First-principles data

Formula & Symmetry & Case & Method & Remark & Electron affinity [eV] & measured \\
\hline
SnPtO4 & C2/m & sheet, 1 layer & rVV10 & - & 5.57 & - \\
TiNbO4 & Pmma & (100) surface, 5.8 Å film & r2SCAN meta-GGA & - & 3.94 & - \\
GaBNP & P3m1, trigonal & (11-20)-oriented surface, 6.4 Å film & DFT-LDA & - & 4.11 & - \\
Ba2MgBi2 & Cmc21 & (110) surface, 14.4 Å film & DFT (PBEsol) & - & 2.29 & - \\
HfS & I4_1md, tetragonal & (110)-oriented surface, 17.9 Å film & HSE06 hybrid DFT & - & 2.63 & - \\
GaInAg2Te4 & I-42m, tetragonal & (100)-oriented surface, 6.3 Å film & WC & - & 3.72 & - \\
MoV2O6 & P4_2/mnm, tetragonal & (101)-oriented surface, 8.1 Å film & WC & - & 5.34 & - \\
CaSe2O5 & C2/c & (001) surface, 13.4 Å film & HISS & - & 2.25 & - \\
CdAs2 & Pna2_1, orthorhombic & (110)-oriented surface, 9.9 Å film & HSE06 hybrid DFT & - & 3.32 & - \\
Ga4GeSb2Te & I-42m, tetragonal & (100)-oriented surface, 9.0 Å film & HISS & - & 4.09 & - \\
Ti2La2O7 & C2/m, monoclinic & (110)-oriented surface, 11.6 Å film & vdW-DF-cx & - & 1.78 & - \\
BaRhO6I & P312 & (11-20) surface, 7.9 Å film & DFT-LDA & - & 4.74 & - \\
perovskite CoYbO3 & - & (100)-oriented surface, 10.8 Å film & DFT (PBEsol) & 4f levels left out & 4.86 & - \\
NpBr3 & P6_3/m, hexagonal & (0001)-oriented surface, 4.4 Å film & DFT (PBEsol) & - & 4.62 & - \\
Ge9C & R3m, rhombohedral & (11-20)-oriented surface, 3.9 Å film & DFT (PBEsol) & - & 4.38 & - \\
V2MgO2F8 & C2/m, monoclinic & two-dimensional structure, 3 layers & r2SCAN+D3(BJ) & - & 6.42 & - \\
SnPb3Se3Te & P4mm, tetragonal & (110)-oriented surface, 6.3 Å film & HISS & - & 2.99 & - \\
InAsS3 & - & neutral Va_S (next to 1 As and 2 In) in a sheet, 20-atom cell & PBEsol+D3(BJ) & doubtful & 4.64 & - \\
GaInSb2 & Pmn2_1, orthorhombic & (100)-oriented surface, 11.1 Å film & DFT (PBEsol) & - & 3.99 & - \\
InAlS2 & Ima2 & (010) surface, 18.0 Å film & DFT (PBEsol) & - & 3.94 & - \\
Cd3Zn2S5 & Imm2 & (100) surface, 4.0 Å film & r2SCAN meta-GGA & - & 3.51 & - \\
ZnO & Pnma & (100) surface, 8.5 Å film & r2SCAN+D3(BJ)-ATM & - & 4.46 & ZnO (P63mc): electron affinity 4.3 eV (n-type) \\
YLaS3 & P2_1/m, monoclinic & (001)-oriented surface, 15.6 Å film & DFT (PBEsol) & - & 4.68 & - \\
HgCaBr2 & R-3m, rhombohedral & (11-20)-oriented surface, 8.3 Å film & DFT (PBEsol) & - & 2.77 & - \\